First-principles data

Task: estimate the HSE06 hybrid DFT result for Al₂Ag₂S₃Te (C2) (remark: doubtful).
Answer: hole mass (harmonic mean over directions) 1.200 m_e

Q: What does optPBE-vdW give for WSnO₅ (C2) (under uniaxial strain of +3% in the [010] direction)?
A: The hole mass (harmonic mean over directions) is 3.190 m_e.

Q: What does r2SCAN meta-GGA give for GeO₂ (germanium oxide) (P2₁/c) (remark: doubtful)?
A: The hole mass (harmonic mean over directions) is 2.768 m_e.

Task: estimate the r2SCAN meta-GGA result for CuCNS (P6₃mc) ([0001], [112̄0] shear strain component = +3.38%).
Answer: hole mass (harmonic mean over directions) 0.792 m_e, energy relative to the unstrained cell 0.482 meV/atom and shear stress 0.276 GPa

Q: What does TASK give for GaLaN₂ (P3₁21) (under uniaxial strain of -3.6% in the [0001] direction) (remark: doubtful)?
A: The hole mass (harmonic mean over directions) is 1.377 m_e.

Q: What does r2SCAN meta-GGA give for VNa₂RbO₄ (I4̄2m) (at the lattice parameters of KNa₂VO₄) (remark: doubtful)?
A: The hole mass (harmonic mean over directions) is 3.355 m_e.

Q: What does TPSS give for La₂CaO₄ (Fd3̄m)?
A: The hole mass (harmonic mean over directions) is 2.374 m_e.

Task: estimate the DFT (PBEsol) result for ScLiSeTe (R3m).
Answer: hole mass (harmonic mean over directions) 1.043 m_e

Q: What does r²SCAN+rVV10 give for SnSSe (Ima2) (remark: doubtful)?
A: The hole mass (harmonic mean over directions) is 0.688 m_e.

Q: What does DFT (PBEsol) give for Ti₄MgCaO₁₀ (Amm2) (under uniaxial strain of +0.5% in the [001] direction)?
A: The hole mass (harmonic mean over directions) is 2.205 m_e, the energy relative to the unstrained cell is 0.105 meV/atom and the uniaxial stress, positive in tension is 0.489 GPa.

Task: estimate the r2SCAN meta-GGA result for Sn₂ZnBeAs₄ (I4̄2m).
Answer: hole mass (harmonic mean over directions) 0.114 m_e and median energy of the optical transitions 3.780 eV

Task: estimate the r2SCAN meta-GGA result for ZnCdCs₄Ge₂ (C2/m) ((001) biaxial strain, ε = +3%).
Answer: hole mass (harmonic mean over directions) 0.773 m_e, energy relative to the unstrained cell 4.574 meV/atom and mean in-plane stress, positive in tension 0.598 GPa

Task: estimate the DFT-LDA result for CsRbSn2O3 (R-3m).
Answer: hole mass (harmonic mean over directions) 0.231 m_e, shear modulus (Hill average) 24.14 GPa, Young's modulus (Hill average) 58.58 GPa, elastic constant C11 87.09 GPa and elastic constant C12 27.50 GPa

Q: What does DFT (PBEsol) give for monoclinic fergusonite lutetium orthoniobate (under uniaxial strain of -2% in the [010] direction)?
A: The hole mass (harmonic mean over directions) is 1.792 m_e, the energy relative to the unstrained cell is 3.163 meV/atom and the uniaxial stress, positive in tension is -4.388 GPa.

Q: What does MS1 give for C₃₈H₂₂ (P2₁/c) (at 2 gigapascals)?
A: The hole mass (harmonic mean over directions) is 2.674 m_e.

Task: estimate the DFT (PBEsol) result for ordered MgSb₀.₅As₁.₅ (Cmc2₁) (at 1.5 gigapascals).
Answer: hole mass (harmonic mean over directions) 0.259 m_e

Task: estimate the mBEEF result for SnO (Cmce) (at 6 GPa).
Answer: hole mass (harmonic mean over directions) 0.759 m_e

Q: What does HSE06 hybrid DFT give for SiO2 (Cc) (-0.75% biaxial strain in the (001) plane) (remark: doubtful)?
A: The hole mass (harmonic mean over directions) is 2.361 m_e.

Q: What does r2SCAN meta-GGA give for RaLi₂GeSe₄ (I4̄2m) (under uniaxial strain of -1.6% in the [100] direction)?
A: The hole mass (harmonic mean over directions) is 0.877 m_e, the energy relative to the unstrained cell is 0.785 meV/atom and the uniaxial stress, positive in tension is -0.685 GPa.

Task: estimate the r2SCAN meta-GGA result for SnKRbCl₆ (I4̄) (remark: doubtful).
Answer: hole mass (harmonic mean over directions) 2.140 m_e

Task: estimate the r²SCAN+rVV10 result for ZnMgLi₂Na₂Te₄ (Cm) (under uniaxial strain of +2.4% in the [010] direction).
Answer: hole mass (harmonic mean over directions) 0.574 m_e, energy relative to the unstrained cell 2.154 meV/atom and uniaxial stress, positive in tension 1.068 GPa

Q: What does DFT-LDA give for Y₂Sr₂O₅ (P4/mmm) (remark: doubtful)?
A: The hole mass (harmonic mean over directions) is 1.265 m_e.

Task: estimate the DFT (PBEsol) result for Al₃GaP₂Sb₂ (Amm2).
Answer: hole mass (harmonic mean over directions) 0.204 m_e, shear modulus (Hill average) 36.50 GPa, Young's modulus (Hill average) 92.61 GPa, Poisson's ratio (Hill average) 0.269 and Vickers hardness (empirical estimate) 5.511 GPa

Q: What does r²SCAN+D3(BJ) give for C5BCl2MnO5 (Fdd2) (at 2 GPa) (remark: doubtful)?
A: The hole mass (harmonic mean over directions) is 7.070 m_e.